First-principles data

According to DFT-r2SCAN, Ti substituting for Si at the (131) twin boundary in C54 TiSi2 (1.37 solute atoms per nm², with a the shortest axis and c the longest) has a d_min(Ti-Si) of 2.48 Å, a minimum Ti-Ti distance of 2.75 Å, a titanium solute charge by Bader partitioning of 1.12 e and an expansion normal to the boundary relative to the clean boundary of 0.10 Å.